Computed values

formula & case & functional & remark & segregation energy from a substitutional site in bulk CoSi2 (negative if bound) [eV] \\
\hline
antimony substituting for silicon at the Σ3 (112)[1-10] symmetric tilt grain boundary in fluorite CoSi2 & segregation site: most open Si, boundary area per solute atom = 1.04 nm² & r²SCAN & not checked against measurements & -0.68 \\